r2SCAN+rVV10 run on clean (1̄11)-oriented monoclinic ZrO₂ surface, surface O atom (bonded to 3 Zr, and to Si of the adsorbate; 0.1 Å below the adsorbate-free surface's top heavy atom) beside intact adsorbed SiH2I2, adsorbed at a surface density of 0.75 × 10¹⁴ per cm² (remark: partly dissociated, with a bond stretched by over 18%; at best metastable, as a reacted form is lower) finished: shortest bond length O-Zr = 2.28 Å, longest bond length O-Zr = 2.71 Å, bond length O-Si (to the adsorbate) = 1.66 Å